DFT results

Within HSE06 ΔSCF, an O atom (bonded to 1 Si at 1.63 Å and 1 Ti at 1.78 Å with an angle of 170°; bonded to the added Ti; 0.6 Å into the amorphous SiO2 from the interface) at Ti on Hf's site (charge 0; 0.4 Å into the amorphous HfO2 from the interface) in a stack of all-amorphous HfO2-on-SiO2 stack (remark: atoms' shifts narrowly missed their lab check; one small model of the interface; includes this model's interface dipole) is found to have a ΔEB(O 1s) referenced to the average line position inside the a-HfO2 layer without the defect of 0.71 eV.
The reaction Si2H5* → SiH* + SiH4(g) (elimination from an adsorbed fragment; the group's SiH3 leaves with one of its own H atoms) at two bonded surface atoms (Ge-Si2H5 and Ge-H) on H-covered Ge(110) surface, apart from the reacting sites (1.36 nm² supercell) was studied in RPBE//r²SCAN+rVV10 (remark: not checked against measurements), where its reaction energy with products at infinite separation equals 1.44 eV, its reaction energy ΔE before by-product desorption, products adsorbed equals 1.55 eV and its E_des (product) equals -0.11 eV.
Within DFT (r2SCAN), an O atom (bonded to 3 In and 1 Zn; 3.90 Å from the defect) at an O vacancy holding two H (charge 0; as two H on metals; the missing O was bonded to 1 Ga and 2 Zn; nearest metals Zn at 1.5 Å, Zn at 2.7 Å, Zn at 2.8 Å, Zn at 3.5 Å and Ga at 3.5 Å) in InGaZnO4 in the amorphous phase (remark: not checked against measurements; a learned potential made the glass; the structure isn't a minimum in HSE06; includes a lasting rearrangement of the glass; with the core hole its sign may differ) is found to have an initial-state O 1s binding energy relative to the average for oxygen in the defect-free film of -0.03 eV and a defect-induced initial-state shift in the O 1s binding energy of the same atom of -0.11 eV.
Within B3LYP-D4/C-PCM with 12 explicit outer waters, aqueous [Ir(OH)5(H2O)]⁻ (octahedral, doublet) is found to have an average Ir–OH bond length of 2.002 Å, a mean bond length ⟨Ir–Ow⟩ of 2.109 Å, an average number of HBs donated to the outer solvating waters of 6.3 and a ⟨nHB⟩ accepted from outer-shell waters of 8.3.
Within r²SCAN+rVV10, polar orthorhombic (Pca21) ZrO2 ((001) film at -1% biaxial strain, single domain, axis 1 the long one and 3 along the polarization as counted from fluorite) (remark: not checked against measurements) is found to have a d33,f along the film normal of -3.41 pm/V.
Within optB88-vdW//rev-vdW-DF2, the reaction Co(Me-amd)2(g) + 4 SiH2I2(g) → CoSi2(s) + 2 CH3NC(CH3)NCH2(g) + 2 SiI4(g) + 5 H2(g) (Me-amd: N,N'-dimethylacetamidinate) (remark: this method missed its lab check, putting depositions too far uphill) is found to have a ΔEel for the reaction of 0.21 eV, a Gibbs free energy of reaction at 200 °C and 1 bar partial pressure of each gas of -2.04 eV, a Gibbs free energy of reaction at 300 °C and 1 bar partial pressure of each gas of -2.42 eV and a Gibbs free energy of reaction at 400 °C and 1 bar partial pressure of each gas of -2.81 eV.
Within HISS, a Sn substitutional on Zn (SnZn) in sphalerite (ZnS) (spin magnetic moments of 1 and 0 μB in charge states +1 and 0, respectively) (remark: such values missed their lab check) is found to have a PL FWHM (0 K, electron capture, initial charge +1) of 0.27 eV and a photoluminescence linewidth at 0 K for recombination of a valence-band hole with the defect in charge state 0 of 0.27 eV.
H2O adsorbed on a full inhibitor layer of ethanol (bound by EtOH → C2H5O* + ½ H2; 6.7 per nm²) on clean (100) surface of TiN (1.78 nm² slab cell, gas phase at 10 Pa) was studied in transition-state theory on optB88-vdW//r²SCAN+rVV10 (remark: r2SCAN+rVV10 missed its lab check on layers' densities and losses; the reference surface relaxed to a lower form), where its log10 of the equilibrium fractional coverage by the intact molecule at 250 °C, ignoring reactions equals -4.3.
A Sn substitutional on In complexed with a vacant In site (SnIn–VIn) in bixbyite In2O3 (charge -1, spin 1/2, on the In site with 6 O at a mean 2.18 Å and the In site with 6 O at a mean 2.19 Å, about C1 symmetry, nucleus: In with 6 O at 2.08 to 2.28 Å, 2.28 Å from the atom with the most spin) was studied in PBEsol on HSE06 geometries (remark: this charge is never the stable one; the isotropic part lacks core polarization), where its ¹¹⁵In isotropic hyperfine constant equals -114 MHz and its axial component of the ¹¹⁵In hyperfine tensor, (A∥ − a_iso)/2 equals -1.14 MHz.
A P substitutional on Ga (PGa) in GaAs (charge-state-specific ground-state geometry) was studied in hybrid DFT (HSE06), where its principal value of the isotropic elastic dipole tensor, P, for q = +1 and EF = E_VBM (positive = expansive) equals 1.2 eV.
Tetrakis(dimethylamido)hafnium adsorbed on a full inhibitor layer of ethanethiol (bound by EtSH → C2H5S* + ½ H2; 6.1 per nm²) on bare Cu(111) slab (1.48 nm² slab cell, gas phase at 10 Pa) was studied in transition-state theory on rev-vdW-DF2//r²SCAN+rVV10 (remark: not checked against measurements; with estimated vibrations), where its log10 of the equilibrium fractional coverage by the intact molecule at 250 °C, ignoring reactions equals -11.9.
A C atom (in C7H9; bonded to 3 H and C) of the adsorbed product of the step Ru(EtCp)2 → Ru(EtCp)* + EtCp* on Ru(0001) with a quarter monolayer of atomic oxygen adsorbed at hcp hollows in a (2×2) arrangement (surface coverage 0.99 nm⁻²) was studied in r²SCAN+rVV10 (remark: the product may have lower forms), where its C-H bond distance equals 1.09 Å, its r(C-C) equals 1.53 Å and its Δz above the uppermost heavy atom of the adsorbate-free surface equals 3.2 Å.
GeHFCl⁻(g) → GeHCl(g) + F⁻(g) was studied in ωB97M-V//ωB97X-D3(BJ) (remark: not checked against measurements), where its dissociation energy at 0 K equals 3.30 eV.
Within DFT (r2SCAN), face-centred cubic copper (110) surface beneath a thin melt-quenched tantalum layer (areal atomic density of layer 26 nm⁻², 2 samples averaged, 108 Å² periodic surface cell) (remark: not checked against measurements; a learned potential made the layer; so thin a layer can crystallize, which makes the result depend on the cell) is found to have a k∥-conserving fraction of electron reflection of 0.18 and an interband reflection fraction for electrons of 0.00.
a T-phase (P42/nmc) ZrO2 (101) film with 6 layers of metal ions and vacuum on both sides (Gd one cation layer below the outermost, 2 Gd-for-Zr substitution and 1 missing O per 45 Å² cell, nothing adsorbed, axes of the 3.6 × 3.6 × 5.2 Å cell) was studied in r²SCAN on r²SCAN+rVV10 geometries (remark: not checked against measurements), where its energy of solution of bixbyite Gd2O3 with formation of monoclinic ZrO2 equals -0.604 eV per Gd and its doping-induced shift of the dopant-side vacuum level relative to the far-side vacuum level equals -1.07 eV.
the reaction Rh(acac)(CO)2* → Rh(CH3C(O)CHC(CH2)O)(CO)2* + H* on Rh(111) precovered with 10.2 Si per nm² (1.57 nm² cell, acac: acetylacetonate) was studied in optB88-vdW//rev-vdW-DF2 (remark: the same calculation in rev-vdW-DF2 missed its lab check on clean surfaces' barriers; it binds differently on the clean surface), where its transition-state energy relative to that on the clean surface, both referenced to the gas phase equals 0.88 eV.
A15 Mo3Si was studied in DFT (r2SCAN) (remark: not checked against measurements), where its G/A (ballistic) across (001) equals 0.804 ×10¹⁵ S/m², its G/A (ballistic) across (110) equals 0.767 ×10¹⁵ S/m², its G/A (ballistic) across (111) equals 0.766 ×10¹⁵ S/m² and its direction-averaged specific Sharvin conductance equals 0.781 ×10¹⁵ S/m².
Zr3O (R32) (r²SCAN geometry) was studied in DFT (PBEsol), where its ρλ along the a axis at constant λ equals 50.8 ×10⁻¹⁶ Ω m², its ρ₀λ product along c (constant mean free path approximation) equals 24.3 ×10⁻¹⁶ Ω m² and its ratio λ/⟨σ⟩ of mean free path to direction-averaged conductivity (constant λ) equals 37.2 ×10⁻¹⁶ Ω m².
tetragonal (P42/nmc) ZrO2 with In on 6.25% of the cation sites and compensating vacancies on 1.56% of the O sites (clamped to the polar phase's (111) plane at 0% biaxial strain, in its own lowest orientation, one quasi-random Zr30In2O63 cell) was studied in DFT (r2SCAN) (remark: not checked against measurements), where its mean electronic dielectric constant equals 5.02.
Methoxo(methyl)bis(methylcyclopentadienyl)hafnium adsorbed on a full inhibitor layer of (dimethylamino)trimethylsilane (bound by SiMe3(NMe2) + H* → SiC3H9* + C2H7N; 2.8 per nm²), less one molecule per cell, on amorphous SiO2 with 4.1 OH per nm² (1.45 nm² cell) was studied in optB88-vdW//r²SCAN+rVV10 (remark: not checked against measurements; one patch of a glass that a learned potential made; the slab has a lower form), where its adsorption energy of the intact molecule, negative when bound equals -1.27 eV.
atomic O adsorbed on Si/Ti-terminated Ti5Si3(0001) was studied in rev-vdW-DF2 (remark: the program warned about an electronic state; an adsorbed atom has sunk below the surface), where its total net Bader charge summed over the adsorbate atoms equals -1.41 e, its ΔΦ_ads at an area of 1.44 nm² per adsorbate equals 0.02 eV and its largest harmonic frequency of the adsorbed species equals 410 cm⁻¹.
Within HSE06 on r²SCAN geometries, an O atom (bonded to 3 In and 1 Zn at 2.05 to 2.39 Å) in amorphous In-Zn oxide (In:Zn = 1:1) (defect-free, quenched sample 4) (remark: such values missed their lab check; a learned potential made the glass) is found to have a ¹⁷O NMR quadrupolar coupling parameter C_Q of 2.54 MHz.
Within HSE06 on r²SCAN geometries, a Zn atom (bonded to 4 O; 3.08 Å from the defect) at an O vacancy (charge 0; the missing O was bonded to 1 In and 3 Zn; nearest metals Zn at 1.5 Å, Zn at 1.6 Å, In at 2.0 Å, Zn at 3.1 Å and Ga at 3.6 Å) in amorphous phase of In-Ga-Zn-O with 2:1:2 cation stoichiometry (remark: such values missed their lab check; a learned potential made the glass) is found to have a C_Q(⁶⁷Zn) of 30.3 MHz.
Ir substituting for Al at the Σ3 (112)[1-10] symmetric tilt grain boundary in CsCl-type IrAl (one antisite atom per 0.88 nm²) was studied in DFT (r2SCAN) (remark: not checked against measurements), where its Rice-Wang embrittlement energy per antisite atom, negative if embrittling, antisite atom at the most stable site of either fracture surface equals 0.57 eV, its areal change in work of separation, antisite atom at its most stable site on either fracture surface equals 0.10 J m⁻² and its free-surface segregation energy of an antisite atom from a substitutional site in bulk IrAl to its most stable site on either fracture surface (negative if bound) equals -1.12 eV.
a free-standing (110) film of 4 cation layers cut from non-polar orthorhombic (Pbcn) HfO2 (indexed on a 4.9 × 5.7 × 5.2 Å cell, bare) was studied in r²SCAN+rVV10 (remark: not checked against measurements), where its longitudinal surface stress along the 5.20 Å edge of the surface cell (negative if compressive) equals -3.08 N/m, its surface stress τ transverse to the 5.20 Å unit-cell edge (τ > 0 tensile) equals -0.53 N/m and its shear surface stress along the 5.20 Å cell edge (absolute value) equals 0.02 N/m.
Interstitial Ge (Ge_i) in Si (charge-state-specific ground-state geometry) was studied in hybrid DFT (HSE06), where its ε(+2/0) − E_VBM at ΔV/V = -1.5% (hydrostatic) equals 0.595 eV, its ε(+2/0) − E_VBM at ΔV/V = +1.5% (hydrostatic) equals 0.606 eV, its Ev-referenced +2/0 charge-state transition energy at -2% biaxial strain in the (001) plane, most favourable orientation equals 0.473 eV, its Ev-referenced +2/0 charge-state transition energy at +2% biaxial strain in the (001) plane, most favourable orientation equals 0.405 eV, its (+2/0) charge transition level above the VBM at -1% strain under uniaxial stress along [110], most favorable defect orientation equals 0.502 eV and its (+2/0) charge transition level above the VBM at +1% strain under uniaxial stress along [110], most favorable defect orientation equals 0.527 eV.
Interstitial Cl (Cl_i) in B-Nb2O5 (best-case growth conditions for incorporation, μ_Cl = -1.2 eV with the elemental standard state as zero) was studied in r²SCAN with HSE06 band edges (remark: a lower state may be missing; an unsure finite-size correction; not checked against measurements), where its defect formation energy at the valence band maximum (q = +5) equals -3.85 eV and its defect formation energy at the valence band maximum (q = +4) equals -1.82 eV.
the gas-phase dissociation ZnMe(OSiH3)⁺ → Zn(OSiH3)⁺ + CH3 was studied in ωB97M-V//ωB97X-D3(BJ) (remark: not checked against measurements), where its dissociation energy at 0 K equals 2.20 eV.
the gas-phase dissociation AlFBr2⁻ → AlBr2⁻ + F was studied in ωB97M-V//ωB97X-D3(BJ) (remark: not checked against measurements), where its dissociation energy at 0 K equals 5.23 eV.
Within DFT (r2SCAN), a Si dangling bond (backed by three Si, a model of the Pb1 centre) with added CH3 near the interface of SiO2 on (001)-oriented Si (0.7 angstroms inside the silicon from interface 2) (remark: one site in one model; the site was built around H, so may be tight; a lower structure may be missing; not checked against measurements) is found to have a passivation reaction energy (negative if exothermic) exchanging atoms with graphite and H2 molecules (Fermi level at mid-gap of Si) of -1.72 eV and a ΔE_rxn for passivation (CH4 in, 1/2 H2 out, EF at Si midgap, neg. = exothermic) of -0.48 eV.
the P42/mnm phase of SnO2 containing 1.7×10²¹ phosphorus atoms per cm³ in place of 6.25% of its tin atoms (periodic neutral impurities, r2SCAN lattice of the undoped host, spin-orbit coupling neglected) was studied in DFT (r2SCAN) (remark: not checked against measurements), where its relative band velocity at EF (doped/undoped, with the dopant-array band-folding correction) equals 1, its band-unfolding weight on the Fermi surface equals 93 %, its relative P weight in the band's Fermi-surface states equals 3.5 % and its replaced-atom character of the undoped band at the Fermi surface equals 3.2 %.
Within r²SCAN+rVV10, the band of the antisymmetric N-H stretch of NH2 bonded to Hf and Si (mixed with the N-H stretch of weakly hydrogen-bonded NH bonded to two Si; one mode per cell) at the reacting site after the step N-H* + Hf(NEtMe)4 → N-Hf(NEtMe)3* + HNEtMe on β-Si3N4(0001) with 6.0 NH2 and 6.0 NH per nm² (1.5 nm² cell) (remark: not checked against measurements; the product may have lower forms) is found to have an IR intensity per cell from the dynamic dipole normal to the surface of 5.4 km/mol.